DFT results

In the lab, SiO2 (phase not stated) shows a mean surface energy of 0.2577 J/m² (powder, filler surface in air, sum of dispersion and polar components, gravimetric wetting measurement). Calculations on a (111)-oriented beta-cristobalite SiO2 surface (space group Fd-3m) with r2SCAN (remark: may be polar) yield an E_surf of 2.57 J/m^2. With r2SCAN+rVV10, we obtain for R-3m BaSiF6(10-10) deposited on C2/c Nb2O5(111) a work of separation per unit area of 0.642 J/m^2, a shortest nearest-neighbor distance across the interface of 2.29 Å and an interface dipole potential step ΔV of -0.558 eV. Calculations on Zr3BeB5 (space group P-62m) with r2SCAN yield a compression modulus of 220 GPa. With r2SCAN, we obtain for NaCuS (space group P63/mmc) an in-plane strain for the best match to the Si(111) substrate without symmetry breaking of 1.2 %, an area of the smallest cell lattice-matched to silicon (111) to within 2% of 13 Å², a misfit strain for the best simple symmetry-preserving match to Si(111) of 1.2 % and a misfit strain for the best simple lattice match to Si(111) of 1.2 %.